formula & space group & method & result \\
\hline
Rh2W & Pnma & DFT (r2SCAN) & G 150 GPa; Young's modulus of elasticity 387 GPa \\
D0a Pt3Nb & - & DFT (r2SCAN) & G 91 GPa; Young's modulus of elasticity 245 GPa \\
(20-1)-oriented Ge3SbTe6 surface & P21/m & r2SCAN+rVV10 & E_vac − E_F 4.91 eV \\
(0001)-oriented AlSiPo surface & R-3m & DFT (r2SCAN) & E_vac − E_VBM 4.72 eV \\